We ran PBEsol ΔSCF on HSE06 geometries on a Hf atom (bonded to 7 O at 2.00 to 2.22 Å; 2.6 Å from the defect's centre; 1.5 Å into the monoclinic HfO2 from the interface) at interstitial H (charge +1; 0.4 Å into the amorphous SiO2 from the interface) in a stack of m-HfO2(001)/a-SiO2 heterostructure (remark: atoms' shifts narrowly missed their lab check; one small model of the interface; the frozen core made Hf's shifts 21% too large in test molecules) and found that its EB(Hf 4f) − mean EB(Hf 4f, interior of defect-free monoclinic HfO2) is 0.47 eV, its initial-state contribution to the Hf 4f core-level shift relative to the average line inside defect-free monoclinic HfO2 is 0.35 eV and its screening part of the Hf 4f XPS chemical shift, measured from the mean line position within the monoclinic HfO2 with the defect absent is 0.12 eV. We ran PBEsol ΔSCF on r2SCAN geometries on a Hf atom (bonded to 7 O at 2.16 to 2.30 Å and 1 C at 2.25 Å; bonded to the added C; 3.1 Å into the monoclinic HfO2(010) from the electrode's outer plane) at C on O's site (2.2 Å into the monoclinic HfO2(010) from the electrode's outer plane) in a stack of monoclinic HfO2(010) sandwiched between TiN(001) electrodes with an excess of 3.7 O atoms/nm² (remark: atoms' shifts narrowly missed their lab check; one small model of the interface; the shift's zero is unsure by a few tenths of an eV; the frozen core made Hf's shifts 21% too large in test molecules) and found that its Hf 4f binding energy shift referenced to the average in defect-free monoclinic HfO2(010) at 3–5.5 Å from the metal is -0.22 eV, its initial-state contribution to the Hf 4f core-level shift relative to the average line 3 to 5.5 Å from the metal in defect-free monoclinic HfO2(010) is 0.10 eV and its total minus initial-state Hf 4f binding-energy shift, both referenced to the average 3–5.5 Å from the metal in monoclinic HfO2(010) without the defect is -0.32 eV. When a complex of a H interstitial defect and an O monovacancy (H_i–V_O) in m-HfO2 (charge +1, on the O site with 3 Hf at 2.04 to 2.14 Å, atom: Hf with 6 O at 2.03 to 2.18 Å and 1 H at 2.17 Å, 2.1 Å from the defect) is calculated with r2SCAN ΔSCF (remark: such values missed their lab check, which had only other elements; the H fills the vacancy; the frozen core may make Hf's shifts 10 to 20% too large), the Hf 4f XPS chemical shift relative to the defect-free host is 0.41 eV, the initial-state contribution to the Hf 4f core-level shift relative to the perfect crystal is 0.47 eV and the final-state contribution to the Hf 4f core-level shift relative to the perfect crystal is -0.06 eV. We ran r2SCAN ΔSCF on a complex of an O monovacancy and substitutional Ga on the Hf site (V_O–Ga_Hf) in hafnium zirconium oxide HfZrO4 (space group Pc) (polar orthorhombic phase, Hf and Zr in alternate (001) planes, charge +1, on the O site with 2 Hf at 2.04 to 2.14 Å and 1 Zr at 2.17 Å, atom: Hf with 6 O at 2.05 to 2.17 Å, 2.3 Å from the defect) (remark: such values missed their lab check, which had only other elements; the frozen core may make Hf's shifts 10 to 20% too large) and found that its Hf 4f XPS chemical shift relative to the defect-free host is 0.35 eV, its initial-state contribution to the Hf 4f core-level shift relative to the perfect crystal is 0.37 eV and its final-state contribution to the Hf 4f core-level shift relative to the perfect crystal is -0.02 eV. When a Hf atom (bonded to 7 O at 2.03 to 2.51 Å; 4.1 Å into the amorphous HfO2 from the SiO2/HfO2 interface nearest the channel's upper face) in a stack of HfO2/SiO2 on Si(110) is calculated with r2SCAN ΔSCF on HSE06 geometries (remark: atoms' shifts narrowly missed their lab check; one small model of the interface; a final state kept from drawing electrons into an empty level; the frozen core made Hf's shifts 21% too large in test molecules), the ΔBE(Hf 4f) vs. the amorphous HfO2 interior mean is 0.01 eV. When a Hf atom (bonded to 7 O at 2.00 to 2.30 Å; bonded to the added O; 2.7 Å into the monoclinic HfO2(010) from the electrode's outer plane) at interstitial O (1.5 Å into the monoclinic HfO2(010) from the electrode's outer plane) in a stack of W(110)/m-HfO2(010)/W(110) stack with 5.6 extra O atoms per nm² is calculated with LAK ΔSCF on r2SCAN geometries (remark: atoms' shifts narrowly missed their lab check; one small model of the interface; without the defect, a final state screened by an electron from the metal, up to 1 eV under the poorly screened one; a final state screened by an electron from the metal, up to 1 eV under the poorly screened one; the frozen core made Hf's shifts 21% too large in test molecules), the Hf 4f CLS vs. the same atom with the defect absent is 0.02 eV. We ran r2SCAN ΔSCF on HSE06 geometries on a Hf atom (bonded to 3 O at 1.97 to 2.11 Å and 3 N at 2.24 to 2.31 Å; 0.5 Å into the amorphous HfO2 from the interface at the N face (000-1) of GaN) in a stack of HfO2/GaN(0001) (remark: atoms' shifts narrowly missed their lab check; one small model of the interface; the frozen core made Hf's shifts 21% too large in test molecules) and found that its ΔBE(Hf 4f) vs. the amorphous HfO2 interior mean is -0.29 eV. When a Hf atom (bonded to 6 O at 2.01 to 2.34 Å; 5.9 Å into the amorphous HfO2 from the interface) in a stack of HfO2/Ge(001) interface is calculated with HSE06 ΔSCF (remark: atoms' shifts narrowly missed their lab check; one small model of the interface; the frozen core made Hf's shifts 21% too large in test molecules), the ΔBE(Hf 4f) vs. the amorphous HfO2 interior mean is 0.29 eV.